According to harmonic transition-state theory on RPBE//rev-vdW-DF2, CH$_2$C(C)CH(ads) → CH$_2$CC(ads) + CH(ads) on Ru(0001) has a log10(k$_f$/s⁻¹) at 200 °C of 7.0, a log10(k$_f$/s⁻¹) at 300 °C of 8.2, a log10(k$_f$/s⁻¹) at 400 °C of 9.0 and a common logarithm of the rate constant of the back reaction in s⁻¹ per site, at 300 °C and unit coverages of 2.5.